DFT results

crystal & space group & case & theory & result \\
\hline
monoclinic Ti$_{2}$Mo$_{6}$CN$_{3}$ & C2 & phosphorus at the nitrogen position (P$_{N}$) (next to 6 Mo), site fraction 1/9 & r2SCAN & cell length a 6.092 Å; unit cell dimension b 8.010 Å; c-axis lattice parameter 6.067 Å; average nearest-neighbor distance at the 6-coordinate dopant site 2.300 Å; lattice volume change on a per-atom basis 2.842 % \\
tetragonal HfCo$_{4}$Ga$_{3}$ & P4/mmm & tungsten at the hafnium position (W$_{Hf}$), site fraction 1/4 & vdW-DF-C09 & density of electronic states g(E) within roughly 0.4 eV on either side of the Fermi level 0.739 states/eV per atom; electron spin polarization in an energy window around E$_{F}$ 7.17 %; total magnetic moment per cell 3.824 Bohr magnetons; maximum local spin moment 0.250 Bohr magnetons \\